Formula, Symmetry, Functional, Net magnetic moment [μB/atom]
AlB3O6, C2/c, PBE, 0.00
BaV₂Sb₂, I4/mmm, r2SCAN+rVV10, 1.20
Lu₄Ag₄O₉, Cm, r2SCAN, 0.00
Rb3AuO3, C2/m, PBE, 0.00
TlCuSe, P6₃/mmc, r2SCAN+rVV10, 0.00
GdHSe, P-6m2, r2SCAN, 0.00
Ba₃Bi₂O₆, R3̄, PBE, 0.00
Ni(VO)2(PO4)2, P21/c, r2SCAN+U, 0.00
B2 LiPd, -, PBE, 0.00
RbPtBi, P2₁3, PBEsol, 0.00
ZrIBr, R3m, r2SCAN+rVV10, 0.00
RbScSe2, R-3m, r2SCAN+rVV10, 0.00
rhombohedral AgBiSe2, R-3m, PBE, 0.00
Ta2VB4C, R-3m, r2SCAN, 0.00
AlCrO3, R32, r2SCAN+rVV10, 0.00
Tl₄Ge₂Te₅, P1̄, r2SCAN+rVV10, 0.00